Simulation summary

We ran HSE06 on substitutional sulfur neighboring substitutional bismuth in Si (elemental silicon) (lowest-energy structure taken separately for each charge) (remark: a charge isn't stable at this strain) and found that its change in formation energy at +2% biaxial strain in the (001) plane in the most favourable orientation (charge 0) is -285 meV.